## GaNbO4 (space group P-4m2)
MACE-MPA-0+D3(BJ) (machine-learned potential) results
lowest optical phonon at the zone centre (negative if imaginary): 63.39 cm⁻¹

## ScCu2InO4 (space group C2/m), [001] axis strained by +3%, remaining dimensions unchanged
DFT-PBEsol results
lowest optical phonon at the zone centre (negative if imaginary): 68.13 cm⁻¹